Crystal & Symmetry & System & Functional & Vacuum work function [eV] \\
\hline
Y$_{2}$IrNi (010) & Amm2 & 11.6 Å film & r2SCAN+rVV10 & 3.50 \\
MnIr$_{3}$ (111) & Pm$\bar{3}$m & 6.5 Å film & DFT-PBEsol & 5.40 \\
Ta2WB2 & - & (100) film, about 12 Å thick (on the ordered crystal's own axes), with Mo for the outermost Ta & DFT-PBEsol & 4.63 \\
Sc$_{5}$SnTe$_{5}$ (100) & C2/m & 18.4 Å film & DFT (r2SCAN) & 3.85 \\
IrZnGa (10$\bar{1}$0) & P$\bar{6}$2m & 20.5 Å film & hybrid DFT (HSE06) & 4.57 \\
AgCu$_{3}$ (110) & P4/mmm & 7.6 Å film & DFT (LDA) & 4.61 \\
Sc4PtNi2Au & R-3m & (11-20) surface, 11.4 Å film & MVS & 3.57 \\
Rh$_{2}$Ge (100) & Pnma & 10.8 Å film & SOGGA & 4.56 \\
SrPdSb & - & (11$\bar{2}$0)-oriented film, about 9 Å thick (on the ordered crystal's own axes), with As for the outermost Sb & MS-PBEl & 3.43 \\
YFeF$_{6}$ (110) & Fm$\bar{3}$m & 8.7 Å film & LDA+U & 6.90 \\
NbMo$_{2}$ (001) & I4/mmm & 14.3 Å film & hybrid DFT (HSE06) & 3.78 \\
Zr$_{2}$CoGa$_{3}$ (10$\bar{1}$0) & P6$_{3}$/mmc & 13.5 Å film & EV93 & 3.23 \\
TiNi$_{2}$CuAl$_{2}$ (010) & Amm2 & 4.2 Å film & DFT (LDA) & 4.68 \\
Ti$_{2}$NbPd (110) & P4/mmm & 9.0 Å film & SOGGA & 4.15 \\
Au$_{3}$CuIn & - & (100)-oriented film, about 8 Å thick (on the ordered crystal's own axes) & DFT-PBEsol & 4.63 \\
Sc5BiTe4 & Immm & (010) surface, 8.8 Å film & hybrid DFT (HSE06) & 3.18 \\